Simulation summary

[HSE06 with independent particles] palladium dioxide in Pbcn, no. 60, wavelength: 248: α_HSE06(248 nm) = 144.29 per μm, ion-clamped IPA dielectric constant computed on HSE06 bands = 9.73
[HSE06 with independent particles] CoOs2P6 in P-1, no. 2, wavelength: 248: α_HSE06(248 nm) = 126.91 per μm, ion-clamped IPA dielectric constant computed on HSE06 bands = 14.48
[HSE06 with independent particles] MnAl3Sb3Se in R3m, no. 160, wavelength: 248: α_HSE06(248 nm) = 138.17 per μm, ion-clamped IPA dielectric constant computed on HSE06 bands = 8.29
[HSE06 with independent particles] CaBeAsP in P21/m, no. 11, wavelength: 248: α_HSE06(248 nm) = 119.03 per μm, ion-clamped IPA dielectric constant computed on HSE06 bands = 9.42
[HSE06 with independent particles] CuGe3SbSe5 in P3m1, no. 156, wavelength: 248: α_HSE06(248 nm) = 133.98 per μm, ion-clamped IPA dielectric constant computed on HSE06 bands = 23.72
[HSE06 with independent particles] Al4SnGeTe2 in I-42m, wavelength: 248: α_HSE06(248 nm) = 160.03 per μm, ion-clamped IPA dielectric constant computed on HSE06 bands = 9.70
[HSE06 with independent particles] CuZn2AlTe4 in I-42m, wavelength: 248: α_HSE06(248 nm) = 94.47 per μm, ion-clamped IPA dielectric constant computed on HSE06 bands = 7.25
[HSE06 with independent particles] BeZn3Al4Sb4Te4 in R3m, wavelength: 248: α_HSE06(248 nm) = 145.50 per μm, ion-clamped IPA dielectric constant computed on HSE06 bands = 8.12